DFT results

hydrogenated amorphous silicon carbonitride (a-SiCN:H, 39 at.% H, Si$_{36}$N$_{22}$C$_{28}$H$_{54}$ cell), reaction Si-H + NH3 → Si-NH2 + H2 of one molecule with one Si-H bond, at one 1.49 Å bond picked for a low product, with the attacked Si bonded to 1 H, 2 N and 1 C, and the leaving H to 1 Si, at the transition state
functional: r2SCAN+rVV10
remark: the glass is a bond-switching model; other bonds change too
Bader charge of the attacked Si: 3.00 e
Bader charge of the leaving H: -0.60 e
Bader charge of the molecule's N: -1.48 e
Bader charge of the transferred H: 0.43 e

amorphous Si$_{40}$C$_{44}$H$_{60}$ (SiC:H, [H] = 42 at.%), reaction Si-H + H2 → Si-H + H2 of one molecule with one Si-H bond, at one 1.5 Å bond picked for a low product, with the attacked Si bonded to 1 H and 3 C, and the leaving H to 1 Si, with the molecule beside it, before it reacts
functional: r2SCAN+rVV10
remark: the glass is a bond-switching model
Bader charge of the attacked Si: 2.70 e
Bader charge of the leaving H: -0.67 e
Bader charge of the molecule's attacking H: -0.02 e
Bader charge of the transferred H: 0.02 e

CH$_2$-bridged OSG (SiCOH) with CH$_2$ at 25% of the bridging sites (modeled as Si$_{32}$C$_{16}$O$_{48}$H$_{32}$), reaction Si-O + H2 → Si-H + H-O of one molecule with one Si-O bond, encounter complex before reaction at one typical 1.63 Å bond, first shell of attacked Si: 4 O, of departing O: 2 Si, angle at O 128°
functional: r2SCAN+rVV10
remark: the glass is a bond-switching model
Bader charge of the attacked Si: 3.26 e
Bader charge of the leaving O: -1.64 e
Bader charge of the molecule's attacking H: -0.01 e
Bader charge of the transferred H: 0.02 e

porous organosilicate glass (SiCOH) with two methyl groups to three Si (modelled as Si27C18O45H54), reaction Si-O + HCl → Si-Cl + H-O of one molecule with one Si-O bond, at one 1.63 Å bond picked for a low transition state, with the attacked Si bonded to 3 O and 1 C, and the leaving O to 2 Si at an angle of 144° to the bond, before the molecule comes
functional: r2SCAN+rVV10
remark: the glass is a bond-switching model
Bader charge of the attacked Si: 3.16 e
Bader charge of the leaving O: -1.65 e